Calculated properties

Calculations on Se substituting for S in Mg4STe3 in Pmn21 (1 in 4) with hybrid DFT (HSE06) (remark: doubtful: it includes the strain energy of another functional's geometry) yield a ΔE_sub of 0.20 eV.

With DFT (r2SCAN), we obtain for La3ScCo4Ge2Si2 in I4mm a Debye characteristic temperature from elastic data of 298.1 K.

With DFT-PBEsol, we obtain for Hf_Ta in AlB2-type tantalum diboride (sublattice concentration 1/8) (remark: doubtful) a ΔE_sub of -1.14 eV.

Calculations on a sheet of WMoS2Se2 in Pmc21 (1 layer) with rev-vdW-DF2 (remark: doubtful) yield an electron band mass of 0.47 mₑ.

With DFT-PBEsol, we obtain for V_Ga^{0} (9-fold site) in Sr3Ga3Al2 in P2_1/m (32 atoms per supercell) an electronic DOS in a window of about ±0.4 eV centered on the Fermi energy of 0.425 states/eV per atom.

Calculations on TaCu2Al(110) surface in P4mm (6.0 Å thick film) with SevenNet-l3i5 (machine-learned potential) yield a surface formation energy of 1.73 J m⁻².

Calculations on V2MoO6(001) surface in P4_2/mnm (4.1 Å thick film) with MACE-MPA-0 (machine-learned potential) yield a surface formation energy of 1.28 J m⁻².

Calculations on V_Cr^{0} (site 3 of 3) in Cr5S8 in C2/m (26-atom supercell, Cr-rich conditions) with PET-OMat-S (machine-learned potential) (remark: not the ground state) yield a formation enthalpy of 2.95 eV.

Calculations on beta1-Cu3Al in Fm-3m with MS-B86bl yield an electronic DOS in a window of about ±0.4 eV centered on the Fermi energy of 0.270 states/eV per atom.

Calculations on Li2AcBS4(100) surface in I-42m (12.6 Å thick film) with r2SCAN+D3(BJ)-ATM yield an E_vac − E_CBM of 3.86 eV.

With hybrid DFT (HSE06), we obtain for V_Si^{0} in UOs2Si2 in C2/m (30 atoms per supercell) an electronic DOS in a window of about ±0.4 eV centered on the Fermi energy of 0.417 states/eV per atom, a spin polarization ratio near the Fermi energy of 3.74 %, a total spin moment per cell of 0.577 μ_B and a largest on-site spin moment of 2.025 μ_B.

Calculations on Ag5Al7 in Pm with vdW-DF3-opt2 yield an electronic DOS in a window of about ±0.4 eV centered on the Fermi energy of 0.321 states/eV per atom.